DFT results

amorphous mixed oxide of indium, gallium and zinc in the atomic proportions 1:2:1, O atom (bonded to 1 In and 2 Ga; to 1 In and 3 Ga without the defect; 1.55 Å from the defect) at interstitial H (charge -1; as a hydroxyl; nearest metals Ga at 2.4 Å, In at 2.5 Å, Ga at 2.8 Å, Ga at 2.9 Å and In at 3.0 Å)
functional: r²SCAN
remark: such values missed their lab check; a learned potential made the glass; it may ionize in a larger cell; metals trap two of the electrons, and in HSE06 such forms are almost never as stable as charge +1; includes a lasting rearrangement of the glass
C_Q (e²qQ/h) of ¹⁷O: -3.63 MHz
quadrupolar asymmetry parameter η$_Q$: 0.64

amorphous mixed oxide of indium, gallium and zinc in the atomic proportions 5:1:6, O atom (bonded to 1 In and 3 Zn; 3.76 Å from the defect) at an O vacancy (charge 0; the missing O was bonded to 2 In and 2 Zn; nearest metals In at 1.6 Å, Zn at 1.8 Å, Zn at 2.1 Å, In at 2.3 Å and Ga at 3.7 Å)
functional: HSE06 on r2SCAN geometries
remark: such values missed their lab check; a learned potential made the glass; the sign means little, as η is near 1
C_Q (e²qQ/h) of ¹⁷O: 1.90 MHz

amorphous In-Ga-Zn oxide (In:Ga:Zn = 4:1:1), O atom (bonded to 3 In and 1 Ga; 3.12 Å from the defect) at interstitial H (charge -1; as a hydroxyl; nearest metals Ga at 2.5 Å, In at 2.6 Å, In at 2.7 Å, Ga at 2.8 Å and In at 3.1 Å)
functional: HSE06 on r2SCAN geometries
remark: such values missed their lab check; a learned potential made the glass; metals trap two of the electrons, and in HSE06 such forms are almost never as stable as charge +1; includes a lasting rearrangement of the glass
C_Q (e²qQ/h) of ¹⁷O: -1.26 MHz

melt-quenched amorphous InGaZnO$_4$ (quench rate 270 K/ps), O atom (bonded to 1 In, 1 Ga and 1 Zn; 3.96 Å from the defect) at interstitial H (charge -1; as a hydroxyl; nearest metals Ga at 2.5 Å, In at 2.7 Å, Zn at 3.0 Å, In at 3.4 Å and In at 3.5 Å)
functional: r²SCAN
remark: such values missed their lab check; a learned potential made the glass; it may ionize in a larger cell; metals trap two of the electrons, and in HSE06 such forms are almost never as stable as charge +1
C_Q (e²qQ/h) of ¹⁷O: 4.97 MHz
quadrupolar asymmetry parameter η$_Q$: 0.08

indium zinc oxide (amorphous, 1 In per 1 Zn), O atom (bonded to 2 In and 2 Zn; 3.82 Å from the defect) at interstitial H (charge -1; as a hydroxyl; nearest metals Zn at 2.4 Å, Zn at 2.6 Å, Zn at 2.7 Å, Zn at 2.7 Å and Zn at 2.9 Å)
functional: HSE06 on r2SCAN geometries
remark: such values missed their lab check; a learned potential made the glass; it may ionize in a larger cell; metals trap two of the electrons, and in HSE06 such forms are almost never as stable as charge +1; includes a lasting rearrangement of the glass
C_Q (e²qQ/h) of ¹⁷O: -1.39 MHz

indium gallium oxide (amorphous, 1 In per 1 Ga), O atom (bonded to 3 In; 2.68 Å from the defect) at an O vacancy holding one H (charge +1; as H on metal; the missing O was bonded to 4 In; nearest metals In at 2.2 Å, In at 2.3 Å, In at 2.4 Å, In at 2.5 Å and In at 3.7 Å)
functional: r²SCAN
remark: such values missed their lab check; a learned potential made the glass
C_Q (e²qQ/h) of ¹⁷O: 4.54 MHz
quadrupolar asymmetry parameter η$_Q$: 0.50

amorphous mixed oxide of indium, gallium and zinc in the atomic proportions 10:1:1, O atom (bonded to 2 In and 1 Zn; 3.10 Å from the defect) at interstitial H (charge -1; as a hydroxyl; nearest metals Zn at 2.5 Å, In at 2.6 Å, In at 2.6 Å, In at 3.0 Å and In at 3.3 Å)
functional: LAK on r2SCAN geometries
remark: such values missed their lab check; a learned potential made the glass; it may ionize in a larger cell; metals trap two of the electrons, and in HSE06 such forms are almost never as stable as charge +1
C_Q (e²qQ/h) of ¹⁷O: 4.36 MHz

amorphous In-Ga-Zn oxide (In:Ga:Zn = 1:3:6), O atom (bonded to 1 In, 1 Ga and 1 Zn; 3.62 Å from the defect) at interstitial H (charge -1; as H on metal; nearest metals Ga at 1.6 Å, Ga at 2.3 Å, Zn at 2.6 Å, Zn at 3.1 Å and Zn at 3.3 Å)
functional: HSE06 on r2SCAN geometries
remark: such values missed their lab check; a learned potential made the glass; usually not the lowest form at this charge
C_Q (e²qQ/h) of ¹⁷O: 5.35 MHz